When 2H-WSe2 (P63/mmc) with Ta on 2% of the W sites (3.2×10²⁰ cm⁻³) (bulk layered crystal, periodic array of neutral dopants, at the undoped r2SCAN+rVV10 lattice, no spin-orbit coupling) is calculated with LAK on r²SCAN+rVV10 geometries (remark: not checked against measurements), the shift of the valence band edge on doping (aligned at the host's cores) is 0.046 eV, the spectral weight kept by the valence band edge is 97 %, the share of the valence band edge on Ta is 2.4 %, the shift of the conduction band edge on doping (aligned at the host's cores) is 0.019 eV, the spectral weight kept by the conduction band edge is 99 % and the share of the conduction band edge on Ta is 0.4 %.
We ran TASK on r²SCAN geometries on heavily doped InGaZnO₄ (R3m) in which 3.1×10²¹ scandium atoms per cm³ replace 25% of the indium atoms (crystal with Ga and Zn in separate layers, periodic array of neutral dopants, at the undoped r2SCAN lattice, no spin-orbit coupling) (remark: not checked against measurements) and found that its shift of the valence band edge on doping (aligned at the host's cores) is 0.000 eV, its spectral weight kept by the valence band edge is 99 %, its share of the valence band edge on Sc is 0.1 %, its shift of the conduction band edge on doping (aligned at the host's cores) is 0.293 eV, its spectral weight kept by the conduction band edge is 95 % and its share of the conduction band edge on Sc is 1.3 %.
We ran LAK on r²SCAN geometries on Mo-doped SnO₂ (P42/mnm, 3.12% of Sn sites substituted, 8.6×10²⁰ cm⁻³) (periodic array of neutral dopants, at the undoped r2SCAN lattice, no spin-orbit coupling) (remark: not checked against measurements) and found that its shift of the valence band edge on doping (aligned at the host's cores) is 0.003 eV, its spectral weight kept by the valence band edge is 100 %, its share of the valence band edge on Mo is 0.0 %, its spin splitting of the valence band edge (minority minus majority) is 0.005 eV, its shift of the conduction band edge on doping (aligned at the host's cores) is 0.106 eV and its spectral weight kept by the conduction band edge is 97 %.
When 3C-SiC (F-43m) with Te on 0.926% of the Si sites (4.5×10²⁰ cm⁻³) (periodic array of neutral dopants, at the undoped r2SCAN lattice, no spin-orbit coupling) is calculated with r2SCAN (remark: not checked against measurements), the shift of the valence band edge on doping (aligned at the host's cores) is -0.026 eV, the spectral weight kept by the valence band edge is 99 %, the share of the valence band edge on Te is 0.1 %, the shift of the conduction band edge on doping (aligned at the host's cores) is -0.090 eV, the spectral weight kept by the conduction band edge is 98 % and the share of the conduction band edge on Te is 6.1 %.